| crystal | symmetry | case | functional | remark | result |
|---|---|---|---|---|---|
| CaMg₂Au | Cmcm | (0 0 1) surface, terminated by Mg over CaAu | r²SCAN | - | direction-averaged surface stress (tensile positive) 0.6 N/m |
| CuPt-ordered Ga₂AsP | R3m | Mg-on-Ga substitution, under growth conditions most conducive to the defect, on the 3a site at (0, 0, 0.5) | r²SCAN with HSE06 band edges | - | formation energy (EF = Eg/2) 0.14 eV |
| Zn2Sn2As3P | C2 | Sn on Zn's site, in the growth that favours it most | r²SCAN+rVV10 with HSE06 band edges | - | ΔEf(q = +2) with the Fermi energy at the VBM -0.28 eV; ΔEf(q = +1) with the Fermi energy at the VBM 0.68 eV; ΔEf(q = 0) with the Fermi energy at the VBM 1.64 eV |
| BaCaGa4O8 | Imm2 | (110) surface, ending in O over GaO | r²SCAN | - | surface energy γ̄ (mean of top and bottom surfaces) 1.34 J m⁻²; filled surface-state level above Ev 1.21 eV; depth of empty surface states below the conduction band minimum 0.24 eV; average isotropic surface stress (positive = tensile) 1.4 N/m |
| MgZnO₂ | R3̄m | Al-on-Mg substitution | HSE06 | - | ε(+1/0) − Ev 4.45 eV; Ec − ε(+1/0) 0.02 eV |
| L12 TiZn3 | Pm-3m | (111) surface, ending in TiZn3 over TiZn3 | r²SCAN | - | direction-averaged surface stress (tensile positive) 1.1 N/m |
| tin disulfide | R3̄m | interstitial Sn | r²SCAN+rVV10 with HSE06 band edges | further charges may be stable | zero-phonon line for hole capture in charge state +2 1.46 eV; lattice reorganization energy λ (h⁺ capture, initial q = +2) 0.40 eV; average phonon energy for hole capture in charge state +2 27 meV; lower bound on the HR factor for hole capture at charge +2 15.0; classical barrier ΔEb for non-radiative hole capture in the +2 charge state 0.70 eV; PL peak position for radiative hole capture by the +2 charge state 1.06 eV |
| La2O(CN2)2 | C2/c | (110) surface, ending in N over C | r²SCAN | - | specific surface energy 0.8 J m⁻² |
| A-site-ordered perovskite CaPd₃V₄O₁₂ | - | (1 1 0) surface, terminated by 2 O over O | r²SCAN | - | surface energy γ̄ (mean of top and bottom surfaces) 0.95 J m⁻²; average isotropic surface stress (positive = tensile) 0.8 N/m |
| molybdenum trioxide-II | P2₁/m | F-on-O substitution, atomic position 2e: 0.6, 0.25, 0.18 | DD-RSH-CAM | - | zero-phonon line for hole capture in charge state 0 2.85 eV; lattice reorganization energy λ (h⁺ capture, initial q = 0) 0.76 eV; average phonon energy for hole capture in charge state 0 93 meV; lower bound on the HR factor for hole capture at charge 0 8.2; classical barrier ΔEb for non-radiative hole capture in the 0 charge state 1.43 eV; PL peak position for radiative hole capture by the 0 charge state 2.09 eV |
| hafnium oxide | Pca2₁ | defect pair of a Ta-on-Hf substitution and a La-on-Hf substitution | HSE06 | - | metastable ε(−1/−2) − Ev 5.29 eV; metastable Ec − ε(−1/−2) 0.79 eV; metastable ε(−2/−3) − Ev 5.23 eV; metastable Ec − ε(−2/−3) 0.85 eV |
| InAsSe₃ | Cmc2₁ | electron self-trapping | r²SCAN+rVV10 | no self-trapped carrier was found | self-trapping energy 0.00 eV |
| ZrMnSi | Pnma | Mn and Si on each other's sites, charge: 0 | r²SCAN | - | energy cost of swapping two nearby atoms 2.86 eV |
| NiPdF₆ | R3̄ | (101̄1) surface, terminated by a half layer of Ni over F | r²SCAN+U | - | calculated surface band gap 1.32 eV |
| Na₃CoO₃ | P1̄ | (0 0 1) surface, terminated by Na over O, from the bulk band edges | r²SCAN+U | - | CBM depth below vacuum 2.4 eV |
| Y₅Ir₂O₁₂ | C2/m | neutral O monovacancy, O-rich chemical potentials, position 4i, (x, y, z) = (0.0, 0, 0.32) | r²SCAN | - | E_f (unrelaxed) 3.81 eV; change in total magnetic moment 0.0 Bohr magnetons |
| VO(AsO4) | Pnma | As and V on each other's sites, charge: 0 | r²SCAN | - | energy cost of swapping two nearby atoms 1.36 eV |
| LiCuCO3 | P21/c | Cl on O's site, site 4e at 0.14 -0.0 0.32 | r²SCAN with HSE06 band edges | - | number of singly occupied orbitals in the +1 charge state 0.00; number of singly occupied orbitals in the 0 charge state 1; number of singly occupied orbitals in the -1 charge state 0.00 |
| CdCl2-type nickel iodide | - | (101̄10) surface, terminated by I over Ni, from the bulk band edges | HSE06 | - | ionisation energy 6.3 eV |
| BaAg₂ | P6/mmm | one silver and one barium atom with their lattice sites swapped, charge: 0 | r²SCAN | - | energy cost of swapping two nearby atoms 3.13 eV |
| C₆H₁₂CaMnO₁₂ | C2/c | (1 0 1̄) surface, terminated by H (out of 3 H) over 2 H (out of 3 H) and C, from the bulk band edges | HSE06 | - | CBM depth below vacuum 1.6 eV |
| SnSe₁₋ₓTeₓ (x = 0.9) | Pnma | randomly mixed alloy | r²SCAN+rVV10 | - | formation energy from the elements -0.3 eV atom⁻¹ |
| L12 Cu3Ag | Pm-3m | (100) surface, ending in CuAg over 2 Cu and, on the other side, ending in 2 Cu over CuAg | r²SCAN | - | surface energy γ̄ (mean of top and bottom surfaces) 1.42 J m⁻²; average isotropic surface stress (positive = tensile) 1.5 N/m |
| CdBeSe₂ | Pna2₁ | Be monovacancy | r²SCAN with HSE06 band edges | further charges may be stable | zero-phonon line (ZPL) for electron capture at q = -1 1.57 eV; Franck–Condon relaxation energy on electron trapping by the -1 charge state 0.42 eV; average phonon energy for electron capture in charge state -1 31 meV; lower limit of the Huang-Rhys parameter for electron capture at q = -1 13.4; classical nonradiative multiphonon (NMP) barrier for electron capture in charge state -1 0.80 eV; emission maximum assuming radiative electron capture by a center of charge -1 1.15 eV |